PBE+D3(BJ) run on ordered Ge₀.₅Si₀.₅O₂ (Cmmm), strained +1.12% in shear between [001] and [100] (remark: without LO-TO splitting) finished: maximum zone-center phonon frequency (no LO-TO splitting) = 859 cm-1
PBEsol run on AuLa (Cmcm), ε_biax = +0.5% in the (001) plane (remark: without LO-TO splitting) finished: maximum zone-center phonon frequency (no LO-TO splitting) = 122 cm-1